Computed values

| Compound | Space group | Case | Functional | Calculated band gap [eV] |
|---|---|---|---|---|
| tetragonal Ca4BiSe2Cl | I4/mmm | - | TPSS | 1.18 |
| orthorhombic Au-Pd-Ni-Ga compound AuPdNiGa | Pmmm | - | HSE12s | 0.00 |
| Li2TiF6 | P42/mnm | +2.4% biaxial strain in the (100) plane, other dimensions held | HSE06 hybrid DFT | 6.68 |
| monoclinic Al3Te2Se2 | C2/m | +0.75% isotropic strain within the (100) plane | r2SCAN meta-GGA | 0.00 |
| hexagonal yttrium lithium oxide (YLiO2) | P63/mmc | - | DFT-LDA | 3.41 |
| orthorhombic Pd-Au compound PdAu4 | Immm | - | r2SCAN meta-GGA | 0.00 |
| monoclinic strontium calcium hafnium oxide (Sr3Ca3HfO8) | C2/m | - | r2SCAN meta-GGA | 4.39 |
| monoclinic indium selenide (In2Se) | C2/m | +2.4% biaxial strain in (100), no Poisson relaxation | WC | 0.00 |
| cubic W-In-Sn compound W6InSn | Pm-3 | - | HSE06 hybrid DFT | 0.00 |
| tetragonal Fe-Pt-Cd compound FePt3Cd2 | P4/mmm | - | HSE12s | 0.00 |
| monoclinic C2H6N4Se2 | P21/c | +1.5% isotropic strain within the (001) plane | HSE06+D3(BJ) | 2.09 |
| trigonal barium aluminum indium oxide (Ba2Al3InO8) | P3 | - | HISS | 5.41 |